Computed values

Calculations on the (1 1 0) face of intermetallic IrRhZnGa [F-43m] (4.2 Å film) with r²SCAN yield a mean distance to the nearest neighbour of 2.581 Å, a distance between the film's outermost nuclei of 2.502 Å and a shortest distance between two atoms of 2.560 Å.

Calculations on Se_Te⁰ (site 2 of 2) in Cd5SeTe4 [I-4m2] (30-atom cell) with r²SCAN yield a mean outward shift of the defect site's first shell of neighbours of -0.137 Å and a largest shift of a host atom of 0.147 Å.